First-principles data

When a Ga atom (with a share of the trapped electrons; neighbours O at 1.85, 1.88 and 1.96 Å; nearest metal In at 2.64 Å; 2.63 Å from the defect) at interstitial H (charge -1; as a hydroxyl; nearest metals Ga at 2.4 Å, Zn at 2.6 Å, Ga at 2.6 Å, In at 2.7 Å and In at 2.9 Å) in amorphous InGaZnO4 cooled from the melt at 3 K/ps is calculated with DFT-r2SCAN (remark: not checked against measurements; a learned potential made the glass; metals trap two of the electrons, and in HSE06 such forms are almost never as stable as charge +1; includes a lasting rearrangement of the glass; without the cell's charged background, about 0.2 eV higher per unit of positive charge; with the core hole its sign may differ), the initial-state Ga 1s binding-energy shift (relative to its element's mean in the defect-free film) is 0.11 eV and the initial-state Ga 1s binding-energy shift (relative to the same atom without the defect) is 0.41 eV.